Simulation summary

Ne/1H-MoS₂ (one Ne atom, free-standing monolayer, one top-side V_S)
functional: transition-state theory on r²SCAN+rVV10
remark: not checked against measurements; rough, by a factor of ten or more; no tunnelling
per-pore rate of crossing the membrane barrier as log₁₀(r/s⁻¹), from the free gas at 25 °C and 1 bar: -132.0
common logarithm of the kinetic prefactor in s⁻¹ for transmission through one opening from gas at 1 bar and 25 °C: 5.3
per-pore rate of crossing the membrane barrier as log₁₀(r/s⁻¹), from the free gas at 400 °C and 1 bar: -55.2
common logarithm of the kinetic prefactor in s⁻¹ for transmission through one opening from gas at 1 bar and 400 °C: 5.6

diamond cubic silicon in Fd-3m, no. 227, defect pair of nitrogen at an interstitial site and a substitutional carbon dopant, ground-state configuration in each charge state
functional: HSE06 hybrid DFT
variation in defect formation energy with Fermi level at the top of the valence band, charge state -1, isotropic volume change of -1.5%: -147 meV
variation in defect formation energy with Fermi level at the top of the valence band, charge state -1, isotropic volume change of +1.5%: 138 meV
change in defect formation energy at -1% strain under uniaxial stress along [110] for charge state -1, most favorable orientation, Fermi level at the VBM: -197 meV
change in defect formation energy at +1% strain under uniaxial stress along [110] for charge state -1, most favorable orientation, Fermi level at the VBM: -53 meV

bare Rh(111) slab, surface Rh atom (bonded to 9 Rh, and to N of the adsorbate; 0.2 Å above the adsorbate-free surface's top heavy atom) beside intact adsorbed NMe3, surface concentration Γ = 1.01 nm⁻²
functional: r²SCAN+rVV10
shortest Rh–Rh bond length: 2.70 Å
d_max(Rh–Rh): 2.76 Å
surface–adsorbate Rh–N bond length: 2.20 Å

Zr-substituted rutile TiO₂ (3 Zr_Ti per 8-f.u. cell), single SQS, zero stress, space group Cm, ideal rutile axes with a ≤ b
functional: r²SCAN+rVV10
remark: not checked against measurements; undoped rutile TiO2 comes out much too soft; includes local shifts around the defects
mean polar displacement Δ_Ti along a: 0.003 Å
mean Ti polar displacement ⟨ub⟩: 0.094 Å
c component of the average Ti polar displacement: 0.000 Å

amorphous In-Ga mixed oxide with a molar In-to-Ga ratio of 1:5, O atom (bonded to 3 Ga; 2.64 Å from the defect) at an O vacancy holding one H (charge +1; as H on metal; the missing O was bonded to 3 Ga; nearest metals Ga at 1.9 Å, Ga at 2.1 Å, Ga at 2.3 Å, In at 3.0 Å and Ga at 3.4 Å)
functional: r2SCAN meta-GGA
remark: not checked against measurements; a learned potential made the glass; without the cell's charged background, about 0.2 eV higher per unit of positive charge; with the core hole its sign may differ
initial-state O 1s binding energy relative to the average for oxygen in the defect-free film: 0.25 eV
initial-state O 1s core-level binding energy shift relative to the same atom in the defect-free structure: 0.21 eV

adsorbed CH₃C(CH₃)NCHC on Si-terminated NiSi₂(111)
functional: rev-vdW-DF2
d_min(C–Si), adsorbate C to surface Si: 1.81 Å
d_min(C–Ni), adsorbate C to surface Ni: 1.95 Å
d_min(N–Si), adsorbate N to surface Si: 1.94 Å
d_max(C-C) within the adsorbate: 1.50 Å
longest C–N bond in the adsorbed species: 1.41 Å

CuAu-I ordered InGaAs2 in P-4m2, Y on Ga's site, In and Ga in alternate (001) planes (the real alloy is mostly random), charge 0, atom: Ga with 4 As at 2.43 to 2.49 Å, 4.3 Å from the defect
functional: PBEsol ΔSCF on r²SCAN geometries
remark: such values missed their lab check, which had only other elements; one k-point can split like atoms by about 0.3 eV
Ga 2p core-level shift (CLS) referenced to the ideal bulk crystal: -0.03 eV

process CH₂ClBr(g) + e⁻ → CHClBr(g) + H⁺(g) + 2e⁻
functional: B2GP-PLYP-D3(BJ)//ωB97X-D3(BJ)
remark: this method's mean absolute error is over its lab check's limit
thermochemical threshold Eth(0 K): 17.59 eV

amorphous InGaZnO4, In atom (bonded to 5 O; to 6 O without the defect; 2.19 Å from the defect) at an O vacancy (charge 0; the missing O was bonded to 2 In and 1 Zn; nearest metals Zn at 1.7 Å, In at 1.8 Å, In at 2.2 Å, Zn at 2.7 Å and Zn at 3.1 Å)
functional: r2SCAN meta-GGA
remark: not checked against measurements; a learned potential made the glass; with the core hole its sign may differ
initial-state In 1s binding energy relative to the average for indium in the defect-free film: 0.29 eV
initial-state In 1s core-level binding energy shift relative to the same atom in the defect-free structure: 0.41 eV

a free-standing (-101) film of 8 cation layers cut from monoclinic (P21/c) HfO2, with 2 H2O taken up on each face per 35 Å² cell
functional: r²SCAN+rVV10
remark: not checked against measurements; sensitive to the arrangement of H; the k-mesh can miss a band edge
mean IE of the two faces: 6.57 eV
electron affinity referenced to the mean vacuum level of the two surfaces: 1.91 eV
calculated band-gap energy (counting any surface states): 4.65 eV

gas-phase ion-pair formation e⁻ + MoCl2(NMe2) → MoCl2⁻ + NMe2⁺ + e⁻
functional: PBE0-D3(BJ)//ωB97X-D3(BJ)
remark: not checked against measurements; a ground state's spin is unsure; the ion is taken intact, though it has a lower isomer
thermochemical threshold Eth(0 K): 9.63 eV

CCHCC on Al/Co-terminated CoAl(110)
functional: RPBE//rev-vdW-DF2
remark: the same calculation in rev-vdW-DF2 missed its lab check
reaction energy of formation from gaseous CH₄ and gaseous H₂: 6.61 eV

the gas-phase dissociative ionization e⁻ + BiI2 → BiI + I⁺ + 2 e⁻
functional: CCSD(T)//ωB97X-D3(BJ)
remark: not checked against measurements
thermochemical threshold Eth(0 K): 11.82 eV

zinc-blende gallium arsenide in F-43m, no. 216, ruthenium at an interstitial site, chemical potentials referenced to the elemental phases
functional: rev-vdW-DF2 with HSE06 band edges
remark: a lower state may be missing; not checked against measurements
defect formation energy with EF halfway between the VBM and CBM: 3.11 eV
equilibrium charge state for a mid-gap Fermi level: 1 e

ordered Hf₀.₅Zr₀.₅O₂ in Pc, no. 7, titanium atom occupying a hafnium lattice site, polar orthorhombic phase, Hf and Zr in alternate (001) planes, charge -2, spin 1, about C1 symmetry, nucleus: Zr with 7 O at 2.05 to 2.34 Å, 3.38 Å from the atom with the most spin
functional: HSE06 hybrid DFT
N↑ − N↓ in the atom's Voronoi cell: 0.016 electrons
local s-channel spin population (PAW-sphere projection): 0.001 electrons
integrated d spin density inside the atomic PAW sphere: 0.012 electrons

V_O defect in the interface region of a-SiO₂ on a-InGaZnO₄, depth in a-SiO₂ = 5.6 Å, relative to interface 1
functional: TASK
remark: one site in one model; one charge is only metastable; the same calculation in HSE06 missed its lab check
thermodynamic transition level ε(+1/0) relative to the valence band maximum of amorphous InGaZnO₄: 2.52 eV

amorphous Ga2O3, O atom (bonded to 2 Ga; to 3 Ga without the defect; 2.11 Å from the defect) at an O vacancy (charge +2; the missing O was bonded to 3 Ga; nearest metals Ga at 1.9 Å, Ga at 2.0 Å, Ga at 2.1 Å, Ga at 2.7 Å and Ga at 2.9 Å)
functional: HSE06 on r²SCAN geometries
remark: such values missed their lab check; a learned potential made the glass
C_Q(¹⁷O): 5.19 MHz

thermal ALD of NiSi on Ni/Si-terminated NiSi(111) from Ni(Me-amd)2, then SiH4, then H2, doses: 10 Pa for 2 s then 100 Pa for 10 s then 100 Pa for 10 s, with 5 s purges, Me-amd: N,N'-dimethylacetamidinate
functional: a mean-field microkinetic model on optB88-vdW//rev-vdW-DF2 (worse than guessing on published processes)
remark: this model missed its lab check; growth from the precursor alone may be false; the precursor already loosens a ligand as it lands; the model has no sink for the precursor's carbon, so any that stays limits growth; unlimited, CVD-like growth from an endless supply of gas, with solid C favoured; the amount may depend on the film's assumed reach; the precursor alone deposits more if its residues can form a compound
net growth per cycle (GPC) of Ni at 400 °C: 2000 atoms/nm²
net growth per cycle (GPC) of Si at 400 °C: 2300 atoms/nm²

the reaction (Cp)* → cyclo[CCHCHCHCH]* + H* on Ru/Si-terminated CsCl-type RuSi(110)
functional: harmonic transition-state theory on rev-vdW-DF2
remark: this method missed its lab check on barriers; the barrier may be too low, as DFT didn't follow the whole path
lg(k_fwd/s⁻¹) at 200 °C: 3.2
lg(k_fwd/s⁻¹) at 300 °C: 5.1
lg(k_fwd/s⁻¹) at 400 °C: 6.5
log10 of the reverse rate constant in s⁻¹ at 300 °C, per site at unit coverages: 6.4

SiMe3Cl adsorbed on W(110), with half a layer of O in threefold hollows (2×1), associative (non-dissociative) adsorption at 0.88 nm⁻²
functional: vdW-DF2
remark: not checked against measurements; at best metastable, as a reacted form is lower in r2SCAN+rVV10
E_ads (negative for stable adsorption): -0.49 eV

1L-In₂S₃ (α-In₂Se₃ type), in a form that is polar, but stacked as AbBaC, on the polar form's lattice
functional: DFT-LDA
remark: not checked against measurements
total-energy difference E − E(polar): 7.60 meV per 5-atom cell

free-standing defect-free graphene with one Li adatom, at 4% biaxial tensile strain, at the relaxed adatom position
functional: r²SCAN+rVV10
remark: this method missed its lab check
distance from the sheet's mid-plane: 1.71 Å

N DB with three Ga back bonds near the Al₂O₃/(0001) GaN interface, 1.1 Å into the GaN from interface 2, the N face, (000-1), of GaN against Al2O3, total charge 0, reaction: N-H + H′2 → N-H′ + HH′
functional: HSE06 hybrid DFT
remark: one path at one site in one model; not checked against measurements
relative energy of the initial configuration (zero: neutral passivated defect alone + gaseous H₂): 1.00 eV
relative energy of the transition structure (zero: neutral passivated defect alone + gaseous H₂): 2.87 eV
FS energy vs. lone neutral passivated center and H₂(g): 1.00 eV

single Ir adatom at an In-substituted A-type step of Ir(111), with every second edge atom replaced by In
functional: transition-state theory on r²SCAN+rVV10
remark: this method missed its lab check on barriers; the adatom is metastable, as it's lower once it enters or rearranges the surface; the added element's arrangement is assumed; the prefactor is assumed, and may be tenfold off
step-down rate per path via exchange with a step-edge atom at 25 °C: 4.2e+10 s⁻¹
step-down rate per path via exchange with a step-edge atom at 100 °C: 9.5e+10 s⁻¹

amorphous Si3N4 with 4.3 NH2 and 4.3 NH per nm², RuO4 adsorbed on a full inhibitor layer of methanesulfonic acid (bound by MeSO3H + NH2* → CH3SO3* + NH3; 3.4 per nm²), less one molecule per cell,, 1.16 nm² cell, gas at 10 Pa
functional: transition-state theory on HSE06-D3(BJ)//r²SCAN+rVV10
remark: not checked against measurements; one patch of a glass that a learned potential made; the slab has a lower form; with estimated vibrations
log10 of the equilibrium fractional coverage by the intact molecule at 250 °C, ignoring reactions: -5.8

gaseous SnCl3(NiPr2), name: trichloro(diisopropylamido)tin
functional: PBE0-D3(BJ)//ωB97X-D3(BJ)
remark: not checked against measurements
first vertical ionization energy: 8.31 eV
EA_vert: 0.57 eV
EA_adiab: 1.93 eV
anion VDE: 3.17 eV

alpha-quartz SiO2 in P3221, interstitial Ag, charge +2, spin 1/2, about C2 symmetry, nucleus: Si with 4 O at 1.59 to 1.66 Å, 3.36 Å from the atom with the most spin, mean of 2 alike
functional: DD-PBE0 on HSE06 geometries
N↑ − N↓ in the atom's Voronoi cell: 0.000 electrons

atomic N on the ferromagnetic Co(0001) surface, most favorable site, 2.1 N atoms nm⁻²
functional: RPBE on rescaled rev-vdW-DF2 geometries
remark: the same calculation in rev-vdW-DF2 missed its lab check on pure metals
energy change on dissociating gaseous NH₃ into one N adatom and 3/2 H₂(g) (negative if energy is released): 0.74 eV

monoclinic (P21/c) Hf0.5Zr0.5O2 with Ca on 3.12% of the cation sites and compensating vacancies on 1.56% of the O sites, clamped to the polar phase's (001) plane at -3% biaxial strain, in its own lowest orientation, one quasi-random Zr16Hf15CaO63 cell
functional: DFT (PBEsol)
remark: not checked against measurements
min(apc, bpc, cpc): 4.888 Å
median of the three pseudocubic lattice parameters: 5.088 Å
longest pseudocubic lattice parameter: 5.416 Å

the reaction Mo((CH3)3CN)2(N(CH3)2)2* → Mo((CH3)3CN)2(N(CH3)2)* + N(CH3)2* on Mo(110) precovered with 1.1 (CH3)3CN per nm², 1.75 nm² cell
functional: harmonic transition-state theory on rev-vdW-DF2
remark: this method missed its lab check on clean surfaces' barriers; the barrier may be far too high, as the top wasn't joined to the reactant; no saddle, as the path falls straight to the products; may be too fast, as any rise to the separated fragments isn't counted
log₁₀ of the reaction probability per gas-surface collision at 300 °C, without blocking by the layer: 0.0

amorphous In-Ga mixed oxide with a molar In-to-Ga ratio of 1:1, O atom (bonded to 1 In and 2 Ga; 3.54 Å from the defect) at an O vacancy (charge 0; the missing O was bonded to 2 In and 1 Ga; nearest metals In at 1.8 Å, In at 2.3 Å, Ga at 3.0 Å, Ga at 3.1 Å and Ga at 3.3 Å)
functional: r2SCAN meta-GGA
remark: such values missed their lab check; a learned potential made the glass
C_Q(¹⁷O): 5.95 MHz
η (EFG): 0.44

amorphous hydrogenated silicon carbonitride (a-SiCN:H) containing 39 at.% hydrogen (Si₃₆N₂₂C₂₈H₅₄ model), reaction Si-C + HCl → Si-Cl + H-C of one molecule with one Si-C bond, single typical site: bond length 1.87 Å, Si under attack with 1 N and 3 C neighbors, departing C with 2 H and 2 Si neighbors and angles to the bond of 105°, 113° and 117°
functional: r²SCAN+rVV10
remark: barely checked against measurements; the glass is a bond-switching model; probably about 0.2 eV too low, to judge by coupled cluster on molecules; the highest of 2 saddles
ΔE‡ (relative to the separated gas molecule and glass): 1.79 eV
E_act with respect to the molecule's most favorable state next to the bond: 2.16 eV